Computed values

DFT (LDA) gives hexagonal Rb2NaBi (space group #194) (same cell size and shape as K2NaBi) an elastic stiffness coefficient c33 of 45.59 GPa, an elastic stiffness coefficient c44 of 7.79 GPa, a ν (Hill average) of 0.290, a polycrystalline longitudinal elastic wave velocity vl of 2.755 km/s, a polycrystalline transverse sound velocity of 1.498 km/s and a θD from the mean sound velocity of 150.5 K.
DFT-PBEsol predicts that tetragonal NiAl2B2 (space group #127) (remark: doubtful) has an elastic stiffness coefficient c33 of 338.3 GPa.
DFT-PBEsol gives hexagonal NbAuMg (space group #194) an elastic stiffness coefficient c33 of 263.6 GPa, an elastic stiffness coefficient c44 of 21.32 GPa, a ν (Hill average) of 0.366, a polycrystalline longitudinal elastic wave velocity vl of 4.243 km/s, a polycrystalline transverse sound velocity of 1.950 km/s and a θD from the mean sound velocity of 253.6 K.
DFT-PBEsol predicts that YPdSi (space group P63/mmc) has an elastic stiffness coefficient c33 of 93.28 GPa, an elastic stiffness coefficient c44 of 58.41 GPa, a ν (Hill average) of 0.305, a polycrystalline longitudinal elastic wave velocity vl of 5.114 km/s, a polycrystalline transverse sound velocity of 2.710 km/s and a θD from the mean sound velocity of 339.2 K.